Simulation summary

Task: estimate the r2SCAN+rVV10 result for GeTe6Y2Zr [P6_3/mcm].
Answer: magnetic moment 0.0 μB per atom